Computed values

| crystal | case | functional | remark | result |
|---|---|---|---|---|
| InGaZnO4 (amorphous, low density, 5.53 g/cm³) | O atom (bonded to 4 In; 3.57 Å from the defect) at interstitial H (charge -1; as a hydroxyl; nearest metals In at 2.6 Å, In at 2.7 Å, In at 2.9 Å, Ga at 3.1 Å and In at 3.3 Å) | DFT (r2SCAN) | such values missed their lab check; a learned potential made the glass; metals trap two of the electrons, and in HSE06 such forms are almost never as stable as charge +1 | quadrupole coupling C_Q of ¹⁷O 3.78 MHz; field-gradient asymmetry η 0.41 |
| SiO2(101) (α-cristobalite, 4.9 single silanols/nm²) | gain peak (mostly the rock of CH3 bonded to O) in the infrared difference spectrum (after less before, reacting groups only, field normal to the surface, 20 cm-1 line width) of the step O-H* + Si(nPr)(OMe)3 → O-Si(nPr)(OMe)2* + MeOH, 1.6 nm² cell | r2SCAN+rVV10 | such values missed their lab check in r2SCAN+rVV10; the product may have lower forms | harmonic wavenumber 1209 cm-1 |